Computed values

Zr diffusion in bulk fcc Rh by PBEsol (remark: the same calculation in r2SCAN missed its lab check) => migration barrier of the Zr_Rh–V_Rh complex 1.94 eV